Calculated properties

Formula & Space group & Functional & Mean electron mass [electron masses] \\
\hline
rhombohedral In4Te2SeS & R3m, rhombohedral & r²SCAN+D3(BJ) & 0.11 \\